Calculated properties

Calculations on MoH2Cp2 adsorbed on Mo(110) with r²SCAN+rVV10//rev-vdW-DF2 (remark: the same calculation in rev-vdW-DF2 missed its lab check on binding energies; some starts fell apart, so it may be short-lived) yield a harmonic free energy of adsorption at 10 Pa (200 °C) of -1.98 eV, a harmonic free energy of adsorption at 10 Pa (300 °C) of -1.69 eV and a harmonic free energy of adsorption at 10 Pa (400 °C) of -1.40 eV.

Calculations on MoOBr adsorbed on Si-terminated hexagonal MoSi2(10-11) with optB88-vdW//rev-vdW-DF2 (remark: the same calculation in rev-vdW-DF2 missed its lab check on binding energies) yield a harmonic free energy of adsorption at 10 Pa (200 °C) of -3.98 eV, a harmonic free energy of adsorption at 10 Pa (300 °C) of -3.67 eV and a harmonic free energy of adsorption at 10 Pa (400 °C) of -3.37 eV.

Calculations on SiCl(CH$_3$)$_3$* on Ru(0001) with rev-vdW-DF2 (remark: this method missed its lab check on binding energies) yield a harmonic free energy of adsorption at 10 Pa (200 °C) of 0.48 eV, a harmonic free energy of adsorption at 10 Pa (300 °C) of 0.71 eV and a harmonic free energy of adsorption at 10 Pa (400 °C) of 0.94 eV.

With r²SCAN+rVV10//rev-vdW-DF2, we obtain for HN(CH$_3$)$_2$ on the Si-terminated (111) surface of C54-phase TiSi$_2$ (remark: the same calculation in rev-vdW-DF2 missed its lab check on binding energies) a harmonic free energy of adsorption at 10 Pa (200 °C) of 0.25 eV, a harmonic free energy of adsorption at 10 Pa (300 °C) of 0.49 eV and a harmonic free energy of adsorption at 10 Pa (400 °C) of 0.74 eV.

Calculations on BH$_2$OC(CF$_3$)(CHC(CF$_3$)(O))* on Rh(111) with rev-vdW-DF2 (remark: this method missed its lab check on binding energies; a bond is so stretched that an adsorbate may be little more than its pieces; some starts fell apart, so it may be short-lived) yield a harmonic free energy of adsorption at 10 Pa (200 °C) of -1.10 eV, a harmonic free energy of adsorption at 10 Pa (300 °C) of -0.80 eV and a harmonic free energy of adsorption at 10 Pa (400 °C) of -0.51 eV.